| Compound | Symmetry | System | Theory | Remark | Result |
|---|---|---|---|---|---|
| orthorhombic LiCaCl3 | Cmc21 | +2.25% [001]/[010] shear strain | HSE06+D3 | - | average nearest-neighbor distance 2.459 Å; distance from chlorine to the closest atom in its first coordination shell 2.349 Å; maximum first-shell bond length around chlorine 2.769 Å |
| trigonal Hf3ZrSe3Te5 | P3m1 | pressure: 1 GPa | r2SCAN+D3(BJ) | - | unit cell dimension a 3.865 Å; unit-cell edge length c 25.75 Å; theoretical density 7.486 g/cm^3; average nearest-neighbor distance 2.768 Å; distance from tellurium to the closest atom in its first coordination shell 2.853 Å; maximum first-shell bond length around tellurium 2.902 Å |
| cubic Mn4RhPt | F-43m | - | SCAN | not the ground state; doubtful: it includes the strain energy of another functional's geometry | E_form 0.10 eV per atom |
| monoclinic GaIn3N2Sb2 | Pm | - | DFT-LDA | doubtful: it includes the strain energy of another functional's geometry | E_form -0.04 eV per atom |
| Y3Ga2Al2N7 | R3m | - | PET-OMat-S (machine-learned potential) | - | atomic volume 11.5 Å³/atom |
| trigonal Hg2Pb4SeTe5 | P3m1 | - | hybrid DFT (HSE06) | - | calculated energy band gap 0.56 eV |
| ZrB | Pnma | - | DFT (r2SCAN) | - | atomic volume 13.6 Å³/atom |
| Ni5SnSb | P4/mmm | - | DFT (r2SCAN) | - | theoretical density 9.107 g/cm^3; average nearest-neighbor distance 2.545 Å; unit cell dimension a 3.724 Å; unit-cell edge length c 7.021 Å; first-shell ⟨d⟩ at the Ni site 2.598 Å |